Formula & System & Theory & Remark & Shift of the vacuum level by the adsorbate (relative to the adsorbate-free surface) [eV] \\
\hline
amorphous SiO2 with 4.1 OH per nm² & intact adsorbed SiMe3Cl, coverage 0.69 per nm² & r2SCAN on r2SCAN+rVV10 geometries & one small patch, and a learned potential made the glass; the surface is metastable, as it has a lower form & -0.01 \\